DFT results

* Cd2SnGeP4 [I-4]: r²SCAN enthalpy of formation -0.17 eV atom⁻¹
* Mg2HgO3 [R-3m]: r2SCAN+rVV10 magnetic moment 0.00 μ_B/atom
* Li4Ga3AlGe4 [P-4m2]: r²SCAN density 4.35 g/cm3, E_compound − E_competing phases 0 meV atom⁻¹, E_coh 3.16 eV atom⁻¹
* NaRu2O4 [Pnma], no spin: r²SCAN enthalpy of formation -1.28 eV atom⁻¹
* Ti3PbN [Pm-3m]: r²SCAN shear modulus of elasticity 72 GPa, Young's modulus of elasticity 183 GPa
* Pt2ZrSe4 [C2/m]: a learned potential, on a structure that the potential relaxed and DFT didn't volume after relaxation with a machine-learning interatomic potential instead of DFT 21.32 A^3/atom, formation energy from a machine-learning potential on its own relaxed structure without DFT relaxation -0.714 eV atom⁻¹, ML-potential decomposition energy (negative if stable, structure relaxed by the potential and not by DFT) 152 meV atom⁻¹
* LiBe2AlO4 [R3m, No. 160]: r²SCAN bulk elastic modulus 182 GPa
* Ta3Cr [Pm-3n]: r²SCAN calculated energy band gap 0.00 eV